Computed values

1. PbAu2CO (Amm2): DFT-PBEsol cell volume per atom 17 Å³ per atom